Simulation summary

r2SCAN meta-GGA gives Mg18GeSe6S13 in R-3 an electronic permittivity by r2SCAN of 5.72.
r2SCAN meta-GGA gives Cu3PSe3S in Pmn21 an electronic permittivity by r2SCAN of 10.90.
r2SCAN meta-GGA predicts that BaZrN2 in Pna21 has an electronic permittivity by r2SCAN of 5.91.
r2SCAN meta-GGA predicts that AlNb3O6 in P6322 has an electronic permittivity by r2SCAN of 8.87.
r2SCAN meta-GGA gives RaAg2SnS4 in I222 an electronic permittivity by r2SCAN of 5.69.
r2SCAN meta-GGA gives LiBTeO5 in Cc an electronic permittivity by r2SCAN of 3.51.
r2SCAN meta-GGA predicts that OsSbS in P21/c has an electronic permittivity by r2SCAN of 16.05.
r2SCAN meta-GGA gives Mg2ZnBeTe4 in Pc an electronic permittivity by r2SCAN of 6.05.